InGaAlN3 in P3m1, +0.75% biaxial strain in the (11-20) plane / DFT (PBE) / unit-cell parameter a: 3.091 Å / lattice constant c: 7.665 Å / ρ_calc: 6.678 g/cc / mean NN distance: 2.146 Å / smallest first-neighbour distance of indium: 2.303 Å / maximum first-shell In–neighbour separation r_max: 2.314 Å